Calculated properties

Compound  System  Method  Remark  C_Q (e²qQ/h) of ⁶⁷Zn [MHz]  Quadrupolar asymmetry parameter ηQ
a-InGaZnO₄ (cooling rate 3 K/ps)  Zn atom (neighbours O at 1.95, 2.00 and 2.05 Å; H at 1.75 Å; nearest metal Ga at 2.94 Å; 1.75 Å from the defect) at an O vacancy holding one H (charge +1; as H on metal; the missing O was bonded to 3 In and 1 Zn; nearest metals Zn at 2.0 Å, In at 2.0 Å, In at 2.7 Å, In at 3.1 Å and Ga at 3.3 Å)  HSE06 on r²SCAN geometries  such values missed their lab check; a learned potential made the glass  23.5  0.61